DFT results

| compound | space group | functional | remark | result | experiment |
|---|---|---|---|---|---|
| Ti2RuSi2 | P4/mbm | revTPSS | - | density of states within about 0.2 eV of the Fermi level 0.604 states/eV per atom | - |
| iron thiochromite (FeCr2S4) | Fd-3m | PBEsol | not the ground state | lattice constant a 9.718 Å; density 4.170 g/cm³; mean distance to the nearest neighbour 2.256 Å | a = 9.966 Å (daubreeite, spinel type, 298 K, X-ray diffraction), density 3.842 g/cm³ (daubréelite, calculated from X-ray cell) |